## bare (10$\bar{1}$0) face of ruthenium, tetrakis(dimethylamido)hafnium adsorbed on a full inhibitor layer of aniline (bound by aniline → C6H6N* + ½ H2; 3.3 per nm²), less one molecule per cell,, 0.92 nm² surface unit cell
r2SCAN+rVV10 results
remark: not checked against measurements; crowded by its periodic images; r2SCAN+rVV10's magnetism here may be an artefact
molecular adsorption energy (negative if bound): -1.34 eV

## wurtzite CoO(0001) with 5.7 bridging OH per nm² (a model of cobalt's native oxide), reaction O-H* + Mo(C6H6)2 → O-Mo(C6H6)(C6H6·H)*, 1.40 nm² cell, gas at 10 Pa
transition-state theory on r2SCAN+rVV10 results
remark: this method missed its lab check on sticking probabilities; a lower path may exist; a structure isn't fully relaxed; the product can fall back, so it assumes a further step that takes 1 s; with estimated vibrations
log10 of the net rate per site in s⁻¹ at 150 °C, ignoring competing reactions: -9.8
log10 of the net rate per site in s⁻¹ at 250 °C, ignoring competing reactions: -10.2
log10 of the net rate per site in s⁻¹ at 350 °C, ignoring competing reactions: -10.6
log10 of the net rate per site in s⁻¹ at 450 °C, ignoring competing reactions: -10.9

## bare (111) face of copper, reaction Ru(tmm)(CO)3 → Ru(tmm)(CO)2* + CO* (Ru(tmm)(CO)3 = tricarbonyl(trimethylenemethane)ruthenium) at a full inhibitor layer of 1,3-dimethylimidazol-2-ylidene (bound by IMe → C5H7N2* + ½ H2; 3.4 per nm²), surface cell area 1.48 nm², p = 10 Pa
transition-state theory on r2SCAN+rVV10 results
remark: not checked against measurements; an unconfirmed saddle; with estimated vibrations
log10 of the frequency factor for reaction of the adsorbed molecule in s⁻¹ at 250 °C: 12.6
log10 of the forward rate constant from the adsorbed state (s⁻¹) at 250 °C: -3.8
decadic logarithm of the reverse reaction rate constant, k in s⁻¹, at 250 °C: -3.1
base-10 logarithm of the reactive sticking coefficient, 250 °C: -17.8

## a-SiO$_{2}$ with an OH site density of 4.1 sites/nm², reaction O-H* + NiCp2 → O-Ni(C5H5)* + CpH (NiCp2 = bis(cyclopentadienyl)nickel), 1.45 nm² surface unit cell
r2SCAN+rVV10 results
remark: this method missed its lab check on barriers; one patch of a glass that a learned potential made; the adsorbed and transition states count from slightly different forms of the surface; the reference surface relaxed to a lower form; the slab has a lower form
activation barrier relative to the adsorbed state: 1.06 eV

## bare (111) face of platinum, reaction [C4H9O3P]H* + MoCl5 → [C4H9O3P]MoCl4* + HCl at a full inhibitor layer of butylphosphonic acid (bound by BuPO3H2 → PC4H10O3* + ½ H2; 4.8 per nm²), 1.67 nm² surface unit cell
r2SCAN+rVV10 results
remark: not checked against measurements; a chelated product may be lower
reaction energy including product desorption, relative to the separated reactants: 0.55 eV

## bare (110) face of molybdenum, reaction [C6H12BO2]* + MoO2Cl2 → Cl* + [C6H12BO2]MoO2Cl* at a full inhibitor layer of pinacolborane (bound by HBpin → BC6H12O2* + ½ H2; 2.6 per nm²), 1.54 nm² surface unit cell
optB88-vdW//r2SCAN+rVV10 results
remark: not checked against measurements; the top may be a constrained point on the way into the layer
transition-state level, with the zero of energy at the separated reactants: 0.24 eV

## bare NiSi(010) surface, indexed in Pnma with b as the shortest axis, reaction Ru(EtCp)2 → Ru(EtCp)* + EtCp* (Ru(EtCp)2 = bis(ethylcyclopentadienyl)ruthenium) at a full inhibitor layer of (dimethylamino)trimethylsilane (bound by SiMe3(NMe2) → SiC5H14N* + ½ H2; 0.9 per nm²), 1.13 nm² surface unit cell
optB88-vdW//r2SCAN+rVV10 results
remark: not checked against measurements; from a constrained structure, not a true saddle; the slab has a lower form
transition-state level, with the zero of energy at the separated reactants: 0.74 eV
activation barrier relative to the adsorbed state: 2.17 eV
TS energy on the inhibited surface relative to that on the uninhibited surface, each at its best site: 2.35 eV

## amorphous Si3N4 with 4.3 NH2 and 4.3 NH per nm², carrying the product of Ru(PhEt)(Et-chd) → Ru(PhEt)* + Et-chd, reaction Ru(PhEt)* + H2 → Ru(PhEt)(H2) (which leaves the surface, with the co-reactant's H-H bond parted), surface cell area 1.16 nm², p = 10 Pa
transition-state theory on r2SCAN+rVV10 results
remark: not checked against measurements; a higher saddle may lie on the way; a lower path may exist; a spin crossing wasn't calculated; a structure isn't fully relaxed; an upper limit; includes a rearrangement of the surface; its edge-sharing tetrahedra may be unusually reactive; its electronic state is in doubt; one patch of a glass that a learned potential made; the final products' energy is unknown; the precursor's own reaction is doubtful; the reference surface relaxed to a lower form; the slab has a lower form; the surface rearranged as it relaxed
log10 of the net rate per site in s⁻¹ at 150 °C, ignoring competing reactions: -1.5
log10 of the net rate per site in s⁻¹ at 250 °C, ignoring competing reactions: -0.6
log10 of the net rate per site in s⁻¹ at 350 °C, ignoring competing reactions: 0.1
log10 of the net rate per site in s⁻¹ at 450 °C, ignoring competing reactions: 0.5

## hydroxylated monoclinic HfO$_{2}$($\bar{1}$11) surface with 2.3 terminal and 2.3 bridging OH groups per nm², reaction Ru(tmm)(CO)3 → Ru(tmm)(CO)2* + CO (Ru(tmm)(CO)3 = tricarbonyl(trimethylenemethane)ruthenium), 1.31 nm² surface unit cell
ωB97M-V//r2SCAN+rVV10 results
remark: r2SCAN+rVV10 missed its lab check on barriers
activation barrier relative to the adsorbed state: 1.51 eV
transition-state level, with the zero of energy at the separated reactants: 0.57 eV

## bare cubic TaN(100), distorted, (dimethylamino)trimethylsilane adsorbed, surface cell area 1.54 nm², p = 10 Pa
transition-state theory on r2SCAN+rVV10 results
remark: not checked against measurements; a structure isn't fully relaxed; the ideal slab's distortion is peculiar to this cell
log10 of the equilibrium fractional coverage by the intact molecule at 250 °C, ignoring reactions: -2.7

## amorphous TiO$_{2}$ with 4.1 OH/nm², functionalized by O-H* + MoOCl$_{4}$ → O-MoOCl$_{3}$* + HCl, reaction MoOCl3* + H2 → MoHCl3(OH)*, surface cell area 1.46 nm², p = 10 Pa
transition-state theory on optB88-vdW//r2SCAN+rVV10 results
remark: not checked against measurements; one patch of a glass that a learned potential made; with estimated vibrations
log10 of the forward rate constant from the adsorbed state (s⁻¹) at 250 °C: -5.5

## hydroxylated m-ZrO$_{2}$($\bar{1}$11) with 4.5 bridging OH/nm², reaction [C5H7O2]* + Zr(NMe2)4 → NMe2* + [C5H7O2]Zr(NMe2)3* (Zr(NMe2)4 = tetrakis(dimethylamido)zirconium) at a full inhibitor layer of acetylacetone (enol) (bound by Hacac + OH* → C5H7O2* + H2O; 3.0 per nm²), 1.33 nm² surface unit cell
optB88-vdW//r2SCAN+rVV10 results
remark: not checked against measurements; other bonds change too
ΔE, separated reactants → adsorbed products: 1.39 eV

## bare (110) face of tungsten, bis(diethylamino)silane adsorbed on a full inhibitor layer of aniline (bound by aniline → C6H6N* + ½ H2; 2.7 per nm²), less one molecule per cell,, 1.48 nm² surface unit cell
r2SCAN+rVV10 results
shortest adsorbate–surface H–W distance (H of the adsorbate, W of the surface): 1.82 Å
shortest adsorbate–surface Si–W distance (Si of the adsorbate, W of the surface): 2.55 Å
h(Si) of the precursor above the uppermost heavy atom of the unperturbed layer: -0.4 Å
net Bader charge of the adsorbed molecule: -0.71 e

## non-crystalline RuO$_{2}$ skin on Ru(0001) carrying 3.8 OH groups per nm² (native oxide of ruthenium, modelled), reaction O-H* + RuCp2 → O-Ru(C5H5)* + CpH (RuCp2 = bis(cyclopentadienyl)ruthenium), 1.57 nm² surface unit cell
r2SCAN+rVV10 results
remark: not checked against measurements; one patch of a glass that a learned potential made
ΔE, separated reactants → adsorbed products: -0.55 eV
reaction energy including product desorption, relative to the separated reactants: 0.92 eV
reaction energy from the separated reactants to the separated products, with the surface annealed: 0.48 eV
energy cost of desorbing the volatile by-product: 1.47 eV

## bare (100) face of TiN, reaction Ru(tmm)(CO)3 → Ru(tmm)(CO)2* + CO* (Ru(tmm)(CO)3 = tricarbonyl(trimethylenemethane)ruthenium) at a full inhibitor layer of acetone (bound by acetone → C3H5O* + ½ H2; 3.4 per nm²), 1.78 nm² surface unit cell
r2SCAN+rVV10 results
remark: not checked against measurements; from a constrained structure, not a true saddle
transition-state level, with the zero of energy at the separated reactants: 0.91 eV
TS energy on the inhibited surface relative to that on the uninhibited surface, each at its best site: 1.68 eV

## a-InGaZnO$_{4}$ with an OH site density of 6.9 sites/nm², reaction [C6H6N]* + Ru(tmm)(CO)3 → [C6H6N]Ru(tmm)(CO)2* + CO (Ru(tmm)(CO)3 = tricarbonyl(trimethylenemethane)ruthenium) at a full inhibitor layer of aniline (bound by aniline + OH* → C6H6N* + H2O; 4.3 per nm²), less one molecule per cell,, surface cell area 1.16 nm², p = 10 Pa
transition-state theory on r2SCAN+rVV10 results
remark: not checked against measurements; a higher saddle may lie on the way; a spectator ligand has slipped on or left its metal; one patch of a glass that a learned potential made; the slab has a lower form; with estimated vibrations
log10 of the frequency factor for reaction of the adsorbed molecule in s⁻¹ at 250 °C: 12.9
log10 of the forward rate constant from the adsorbed state (s⁻¹) at 250 °C: -18.9

## Si$_{0.5}$Ge$_{0.5}$(100) whose mixed Si-Ge dimers bear OH on Si and H on Ge, on alternating sides of the row, reaction Ge-H* + RuO4 → Ge-(RuO4·H)*, 1.22 nm² surface unit cell
r2SCAN+rVV10 results
remark: this method missed its lab check on barriers; a lower, reacted state exists; an electron probably moves on adsorption; its electronic state is in doubt; one random arrangement of the alloy
activation barrier relative to the adsorbed state: 0.17 eV

## bare (111) face of rhodium, reaction MoO2Cl2 → MoOCl2* + O* at a full inhibitor layer of butanethiol (bound by BuSH → C4H9S* + ½ H2; 7.0 per nm²), less one molecule per cell,, 0.99 nm² surface unit cell
r2SCAN+rVV10 results
remark: not checked against measurements; an unconfirmed saddle; r2SCAN+rVV10's magnetism here may be an artefact; the reference layer relaxed to a lower form
transition-state level, with the zero of energy at the separated reactants: 0.80 eV
activation barrier relative to the adsorbed state: 1.50 eV
TS energy on the inhibited surface relative to that on the uninhibited surface, each at its best site: 2.44 eV

## OH-functionalized 4H-SiC(0001) with one group on each top-layer Si atom, reaction O-H* + Hf(NEtMe)4 → O-Hf(NEtMe)3* + HNEtMe (Hf(NEtMe)4 = tetrakis(ethylmethylamido)hafnium), 1.80 nm² surface unit cell
ωB97M-V//r2SCAN+rVV10 results
remark: r2SCAN+rVV10 missed its lab check on barriers; on the hexagonally stacked one of this polytype's two terraces
activation barrier relative to the adsorbed state: 0.27 eV
transition-state level, with the zero of energy at the separated reactants: -0.64 eV

## native oxide of molybdenum, modeled as amorphous MoO$_{3}$ with 4.1 OH per nm², reaction Ru(tmm)(CO)3 → Ru(tmm)(CO)2* + CO (Ru(tmm)(CO)3 = tricarbonyl(trimethylenemethane)ruthenium) at a full inhibitor layer of ethanol (bound by EtOH + OH* → C2H5O* + H2O; 3.4 per nm²), 1.46 nm² surface unit cell
optB88-vdW//r2SCAN+rVV10 results
remark: not checked against measurements; a structure isn't fully relaxed; one patch of a glass that a learned potential made
ΔE, separated reactants → adsorbed products: 0.19 eV
reaction energy including product desorption, relative to the separated reactants: 0.46 eV

## native oxide of tungsten, modeled as amorphous WO$_{3}$ with 4.1 OH per nm², reaction Mo(MeCp)(CO)2(NO) → Mo(CO)2(NO)* + MeCp* (Mo(MeCp)(CO)2(NO) = dicarbonyl(methylcyclopentadienyl)(nitrosyl)molybdenum), surface cell area 1.46 nm², p = 10 Pa
transition-state theory on HSE06-D3(BJ)//r2SCAN+rVV10 results
remark: r2SCAN+rVV10 missed its lab check on sticking probabilities; from a constrained structure, not a true saddle; one patch of a glass that a learned potential made; the product can fall back, so it assumes a further step that takes 1 s; with estimated vibrations
log10 of the net rate per site in s⁻¹ at 150 °C, ignoring competing reactions: -18.7
log10 of the net rate per site in s⁻¹ at 250 °C, ignoring competing reactions: -17.9
log10 of the net rate per site in s⁻¹ at 350 °C, ignoring competing reactions: -17.3
log10 of the net rate per site in s⁻¹ at 450 °C, ignoring competing reactions: -16.9

## hydroxylated hexagonal La$_{2}$O$_{3}$(0001) slab with a surface OH concentration of 10.0 nm⁻², reaction O-H* + HfCp(NMe2)3 → O-Hf(NMe2)3* + CpH (HfCp(NMe2)3 = (cyclopentadienyl)tris(dimethylamido)hafnium), surface cell area 1.20 nm², p = 10 Pa
transition-state theory on r2SCAN+rVV10 results
remark: this method missed its lab check on sticking probabilities; a lower path may exist; includes a rearrangement of the surface; other bonds change too; the slab has a lower form; the surface has many forms, and lower ones may exist; with estimated vibrations
log10 of the net rate per site in s⁻¹ at 150 °C, ignoring competing reactions: 1.7
log10 of the net rate per site in s⁻¹ at 250 °C, ignoring competing reactions: 0.3
log10 of the net rate per site in s⁻¹ at 350 °C, ignoring competing reactions: -0.6
log10 of the net rate per site in s⁻¹ at 450 °C, ignoring competing reactions: -1.3

## a-Al$_{2}$O$_{3}$ with an OH site density of 7.2 sites/nm², MoO2Br2 adsorbed on a full inhibitor layer of acetic acid (bound by AcOH + OH* → C2H3O2* + H2O; 5.4 per nm²), less one molecule per cell,, 1.11 nm² surface unit cell
HSE06-D3(BJ)//r2SCAN+rVV10 results
remark: not checked against measurements; one patch of a glass that a learned potential made; the reference layer relaxed to a lower form; the slab has a lower form
molecular adsorption energy (negative if bound): -1.25 eV

## a-Ta$_{2}$O$_{5}$ with an OH site density of 4.7 sites/nm², tricarbonyl(trimethylenemethane)ruthenium adsorbed on a full inhibitor layer of butylphosphonic acid (bound by BuPO3H2 + OH* → PC4H10O3* + H2O; 4.7 per nm²), surface cell area 1.27 nm², p = 10 Pa
transition-state theory on HSE06-D3(BJ)//r2SCAN+rVV10 results
remark: not checked against measurements; one patch of a glass that a learned potential made; the slab has a lower form; with estimated vibrations
log10 of the equilibrium fractional coverage by the intact molecule at 250 °C, ignoring reactions: -9.6